compound & space group & theory & result \\
\hline
PtNb₂ & I4/mcm, #140 & DFT (r2SCAN) & DOS near EF (about ±0.2 eV) 0.884 states/eV per atom \\
K2NiBr5 & I4mm & vdW-DF2 & largest local magnetic moment (spin contribution) 0.641 Bohr magnetons \\